According to r2SCAN meta-GGA, CsGdPt6B2 (No. 191) has a B0 of 49 GPa.

According to r2SCAN meta-GGA, BaPt2Zn3 (No. 191) has a B0 of 95 GPa.

According to r2SCAN meta-GGA, pyrite-type PbO2 has a B0 of 161 GPa. In experiments on PbO2 (P42/mnm), the bulk modulus is 170 GPa.

According to r2SCAN meta-GGA, NaO3 (Imm2) has a B0 of 29 GPa.

At the GGA-PBE level, Hf4NiCu (No. 97) shows a B0 of 127 GPa.

At the r2SCAN meta-GGA level, Rb2LiLaBr6 (No. 225) shows a B0 of 18 GPa.

At the r2SCAN meta-GGA level, Mg2NiGa (F-43m) shows a B0 of 82 GPa.

At the r2SCAN meta-GGA level, MoRuGe (No. 62) (spin polarization neglected) shows a B0 of 239 GPa.

According to r2SCAN+rVV10, TlCl (Pm-3m) has a B0 of 32 GPa. In experiments on it, the bulk modulus is 23.6 GPa.

At the r2SCAN meta-GGA level, HfBe2 (P6/mmm) (no spin) shows a B0 of 131 GPa.

According to r2SCAN meta-GGA, LaBe2Si2 (No. 139) has a B0 of 94 GPa.

At the GGA-PBE level, MgAu2Zn (No. 225) shows a B0 of 98 GPa.

According to r2SCAN+rVV10, GdMg (P4/mmm) has a B0 of 42 GPa.

According to r2SCAN meta-GGA, Zn2P2S6 (C2/m) has a B0 of 26 GPa.

At the r2SCAN meta-GGA level, scheelite-type LiLuF4 shows a B0 of 93 GPa. In the lab, it shows a bulk modulus of 85 GPa (scheelite, 298 K, Birch-Murnaghan fit, synchrotron powder XRD).

At the r2SCAN meta-GGA level, CsOs2P2 (No. 139) (spin polarization neglected) shows a B0 of 57 GPa.

According to r2SCAN meta-GGA, LaTiAsO6 (No. 149) has a B0 of 157 GPa.

At the r2SCAN meta-GGA level, VMnP4 (No. 8) shows a B0 of 139 GPa.

According to GGA-PBE, cubic PbVO3 has a B0 of 179 GPa.

At the r2SCAN+rVV10 level, MgHgTe2 (Pmc21) shows a B0 of 40 GPa.

According to GGA-PBE, Pt3Al2 (No. 12) has a B0 of 198 GPa.

At the r2SCAN meta-GGA level, Na2BeB2O5 (No. 15) shows a B0 of 64 GPa.

According to GGA-PBE, Tb2NH3 (No. 224) has a B0 of 101 GPa.

At the r2SCAN+rVV10 level, NeTl2Ca3O4 (No. 166) shows a B0 of 32 GPa.

At the r2SCAN+rVV10 level, NbOCl3 (No. 113) (spin polarization neglected) shows a B0 of 18 GPa.

At the r2SCAN meta-GGA level, LiNpO3 (No. 63) shows a B0 of 143 GPa.

According to r2SCAN meta-GGA, TaRuP (Pnma) (no spin) has a B0 of 285 GPa.

According to r2SCAN meta-GGA, Lu2Au2Cd (No. 127) (spin polarization neglected) has a B0 of 94 GPa.

According to r2SCAN meta-GGA, Ti3Rh2In3 (No. 189) has a B0 of 136 GPa.

At the r2SCAN meta-GGA level, BaRuP (P4/nmm) shows a B0 of 39 GPa.

At the r2SCAN meta-GGA level, Gd2ZnSb4 (I-4m2) shows a B0 of 62 GPa.

According to r2SCAN meta-GGA, FeO(OH) (No. 29) has a B0 of 154 GPa. In experiments on FeO(OH) (goethite, Pnma), the bulk modulus is 140.3 GPa (298 K, fitted with K' = 4.6, diamond anvil cell XRD).